Computed values

1. N vacancy near the interface of SiO2 on the polar faces of Al0.25Ga0.75N, 5.8 Å into Al0.25Ga0.75N from interface 2, N-polarity (000-1) face of Al0.25Ga0.75N touching SiO2, 2 bonds to Al and 2 to Ga: r2SCAN meta-GGA (remark: one site in one model; a metastable level in HSE06; includes a wider rearrangement of the stack; not converged with the cell's size; an unsure charge correction; the same calculation in HSE06 missed its lab check) thermodynamic charge-state transition energy (+3/+2) from the valence band top of Al0.25Ga0.75N 0.33 eV